Calculated properties

[ωB97M-V/C-PCM//B3LYP-D4] Si–N bond cleavage in SiF3-N(CH3)2 (a cluster model of SiCN) by H3PO4 in aqueous solution, 3 added explicit waters, c(etchant) = 1 mol/L, along the associative path (remark: this method missed its lab check; in ωB97M-V/SMD it lies below a neighboring minimum, so is no barrier from that side): ΔG(separated reactants → H-transfer TS3) at 25 °C = -67.5 kJ mol⁻¹
[r²SCAN-D4/SMD//B3LYP-D4] Si-Si bond cleavage in Si(SiH3)F2-SiH3 (a cluster model of silicon) by F⁻ in aqueous solution, 1 extra explicit H2O, 1 M etchant, associative mechanism (remark: this method missed its lab check; no saddle was found, so a constrained structure stands in for it; with so few waters the separated reactants lie too high, so the etchant seems too reactive): TS3 free energy relative to the reactants at infinite separation (Si-O bond-forming step with H transfer, T = 25 °C) = 10.0 kJ mol⁻¹